Computed values

formula	space group	functional	calculated excess of the least direct gap over the band gap in GLLB-SC [eV]
monoclinic germanium phosphide	C2/m	GLLB-SC	0.25
Li2ZnSiS4	I-4	GLLB-SC	0.07
RbBi2IF6	P-3m1	GLLB-SC	0.48
Cs2PtHg	Fm-3m	GLLB-SC	0.00
Mg2FeH6	Fm-3m	GLLB-SC	0.00
In2ZrI6	P2_1/c	GLLB-SC	0.04
NaRhO2	Fd-3m	GLLB-SC	0.09
Cs3Sb7	R3c	GLLB-SC	0.02
Ca3Ta2O8	P1	GLLB-SC	0.00
ZrSiP2N6	C2/c	GLLB-SC	0.00
Hg3Ga2Br8	P-1	GLLB-SC	0.10
Cs2KBiBr6	I4/m	GLLB-SC	0.00
ZnTaO3F	Pc	GLLB-SC	0.29
CaMg2As2	P-3m1	GLLB-SC	0.49